Calculated properties

| Compound | Space group | Case | Theory | Result |
|---|---|---|---|---|
| TaNb2As | I-4 | (100) surface, 10.3 Å film | DFT-HSE06 | calculated band-gap energy 0.00 eV |
| Sc4Ru3Si | P4/mmm | (110) surface, 9.1 Å film | DFT-r2SCAN | E_vac − EF 4.15 eV |